Computed values

compound & space group & case & method & final N$_{vac}$(Al) & final N$_{vac}$(As) & final count of defect atoms (interstitials + shifted atoms + antisites) & number of atoms that replaced another atom of the same element & final distance of the primary recoil atom from its original lattice site [Å] \\
\hline
AlAs & F-43m & recoiling Al atom, bonded to 4 As, 144-atom cell at 0 K, kicked along [0.27 -0.77 1], 48° from pointing at a bonded neighbour, on a line that passes 1.0 Å from the Al atom 3.9 Å ahead, one trajectory after a recoil of 10.9 eV & r2SCAN molecular dynamics & 1 & 0.00 & 1 & 0.00 & 4.8 \\